{"compound": "Ca2Ag5AuGa4", "space_group": "Immm", "method": "r²SCAN+SOC", "electronic density of states near the Fermi level (within about 0.4 eV) [states/eV per atom]": 0.339, "ΔH_mix relative to CaAg3Ga2 (Cmmm) and CaAu3Ga2 (Cmmm) [meV/atom]": -5.523}
{"compound": "TaIr5", "space_group": "Cmmm, #65", "system": "+1.5% biaxial strain in the (001) plane", "method": "HSE06 hybrid DFT", "computed band gap Eg [eV]": 0.00}